Calculated properties

K3Cr2VTe6 (C2/m) by r2SCAN+rVV10 → ωp 0.84 eV, √⟨v_F²⟩ 1.86 ×10⁵ m/s, λ × ρ0 156 ×10⁻¹⁶ Ω m², plasma frequency along the direction where it is lowest 0.18 eV, largest intraband plasma frequency 1.26 eV, electrical resistivity times electron mean free path (ρ·λ) for transport along the best axis 71.0 ×10⁻¹⁶ Ω m²
PbV4Se8 (C2/m) by DFT-r2SCAN → ωp 0.49 eV, √⟨v_F²⟩ 0.76 ×10⁵ m/s, λ × ρ0 173 ×10⁻¹⁶ Ω m², plasma frequency along the direction where it is lowest 0.24 eV, largest intraband plasma frequency 0.59 eV, electrical resistivity times electron mean free path (ρ·λ) for transport along the best axis 123 ×10⁻¹⁶ Ω m²
CrNiSb2 (P-3m1) by DFT-r2SCAN → ωp 3.66 eV, √⟨v_F²⟩ 4.79 ×10⁵ m/s, λ × ρ0 18.8 ×10⁻¹⁶ Ω m², plasma frequency along the direction where it is lowest 2.73 eV, largest intraband plasma frequency 4.04 eV, electrical resistivity times electron mean free path (ρ·λ) for transport along the best axis 15.9 ×10⁻¹⁶ Ω m²
Mg2CoIn8 (P4/mmm) by DFT-r2SCAN → ωp 4.65 eV, √⟨v_F²⟩ 7.16 ×10⁵ m/s, λ × ρ0 17.6 ×10⁻¹⁶ Ω m², plasma frequency along the direction where it is lowest 3.52 eV, largest intraband plasma frequency 5.12 eV, electrical resistivity times electron mean free path (ρ·λ) for transport along the best axis 15.1 ×10⁻¹⁶ Ω m²
ScPtGaGe (C2/m) by DFT-r2SCAN → ωp 3.79 eV, √⟨v_F²⟩ 4.72 ×10⁵ m/s, λ × ρ0 18.9 ×10⁻¹⁶ Ω m², plasma frequency along the direction where it is lowest 3.24 eV, largest intraband plasma frequency 4.37 eV, electrical resistivity times electron mean free path (ρ·λ) for transport along the best axis 12.9 ×10⁻¹⁶ Ω m²
YPuAs2 (R-3m) by DFT-r2SCAN → ωp 1.50 eV, √⟨v_F²⟩ 5.13 ×10⁵ m/s, λ × ρ0 115 ×10⁻¹⁶ Ω m², plasma frequency along the direction where it is lowest 1.45 eV, largest intraband plasma frequency 1.53 eV, electrical resistivity times electron mean free path (ρ·λ) for transport along the best axis 112 ×10⁻¹⁶ Ω m²
SrHf2Pt2 (I4/mmm) by DFT-r2SCAN → ωp 3.36 eV, √⟨v_F²⟩ 4.27 ×10⁵ m/s, λ × ρ0 20.1 ×10⁻¹⁶ Ω m², plasma frequency along the direction where it is lowest 2.99 eV, largest intraband plasma frequency 3.53 eV, electrical resistivity times electron mean free path (ρ·λ) for transport along the best axis 18.6 ×10⁻¹⁶ Ω m²
BaLaPt2Zn2 (P-3m1) by DFT-r2SCAN → ωp 4.23 eV, √⟨v_F²⟩ 4.66 ×10⁵ m/s, λ × ρ0 15.2 ×10⁻¹⁶ Ω m², plasma frequency along the direction where it is lowest 2.81 eV, largest intraband plasma frequency 4.78 eV, electrical resistivity times electron mean free path (ρ·λ) for transport along the best axis 12.9 ×10⁻¹⁶ Ω m²
LaPt2 (P6/mmm) by DFT-r2SCAN → ωp 3.86 eV, √⟨v_F²⟩ 3.52 ×10⁵ m/s, λ × ρ0 13.9 ×10⁻¹⁶ Ω m², plasma frequency along the direction where it is lowest 3.54 eV, largest intraband plasma frequency 4.00 eV, electrical resistivity times electron mean free path (ρ·λ) for transport along the best axis 11.9 ×10⁻¹⁶ Ω m²
Ca2PdPtSn4 (Amm2) by DFT-r2SCAN → ωp 4.64 eV, √⟨v_F²⟩ 7.81 ×10⁵ m/s, λ × ρ0 18.7 ×10⁻¹⁶ Ω m², plasma frequency along the direction where it is lowest 4.47 eV, largest intraband plasma frequency 4.90 eV, electrical resistivity times electron mean free path (ρ·λ) for transport along the best axis 15.8 ×10⁻¹⁶ Ω m²
Au4Zn8Ga (Pmm2) by DFT-r2SCAN → ωp 6.20 eV, √⟨v_F²⟩ 9.60 ×10⁵ m/s, λ × ρ0 13.3 ×10⁻¹⁶ Ω m², plasma frequency along the direction where it is lowest 5.29 eV, largest intraband plasma frequency 7.10 eV, electrical resistivity times electron mean free path (ρ·λ) for transport along the best axis 10.9 ×10⁻¹⁶ Ω m²
SrAgGa2Si (Imm2) by DFT-r2SCAN → ωp 4.52 eV, √⟨v_F²⟩ 8.62 ×10⁵ m/s, λ × ρ0 21.5 ×10⁻¹⁶ Ω m², plasma frequency along the direction where it is lowest 3.48 eV, largest intraband plasma frequency 5.24 eV, electrical resistivity times electron mean free path (ρ·λ) for transport along the best axis 16.0 ×10⁻¹⁶ Ω m²
Zr3Rh2Cu (Cmmm) by DFT-r2SCAN → ωp 4.98 eV, √⟨v_F²⟩ 4.75 ×10⁵ m/s, λ × ρ0 9.78 ×10⁻¹⁶ Ω m², plasma frequency along the direction where it is lowest 4.05 eV, largest intraband plasma frequency 5.84 eV, electrical resistivity times electron mean free path (ρ·λ) for transport along the best axis 7.11 ×10⁻¹⁶ Ω m²
Sr2IrPdGa4 (Amm2) by DFT-r2SCAN → ωp 3.98 eV, √⟨v_F²⟩ 5.29 ×10⁵ m/s, λ × ρ0 17.6 ×10⁻¹⁶ Ω m², plasma frequency along the direction where it is lowest 2.98 eV, largest intraband plasma frequency 4.78 eV, electrical resistivity times electron mean free path (ρ·λ) for transport along the best axis 13.0 ×10⁻¹⁶ Ω m²
BaZnGa2Sn (Imm2) by DFT-r2SCAN → ωp 3.84 eV, √⟨v_F²⟩ 7.32 ×10⁵ m/s, λ × ρ0 26.5 ×10⁻¹⁶ Ω m², plasma frequency along the direction where it is lowest 2.53 eV, largest intraband plasma frequency 4.40 eV, electrical resistivity times electron mean free path (ρ·λ) for transport along the best axis 21.2 ×10⁻¹⁶ Ω m²
Ta5VW2 (I4/mmm) by DFT-r2SCAN → ωp 4.50 eV, √⟨v_F²⟩ 3.71 ×10⁵ m/s, λ × ρ0 10.1 ×10⁻¹⁶ Ω m², plasma frequency along the direction where it is lowest 4.48 eV, largest intraband plasma frequency 4.52 eV, electrical resistivity times electron mean free path (ρ·λ) for transport along the best axis 9.91 ×10⁻¹⁶ Ω m²